With DFT-r2SCAN, we obtain for interstitial H at the (011) twin boundary in monoclinic HfO2 (most stable site, charge -1, one solute atom per 1.13 nm²) (remark: no finite-size charge correction; the two grains differ in potential) a shortest H-Hf distance from the solute of 1.98 Å, a shortest H-O distance from the solute of 2.22 Å, a net atomic charge of the H solute (Bader) of -0.55 e and a H solute Voronoi volume of 10.5 Å^3.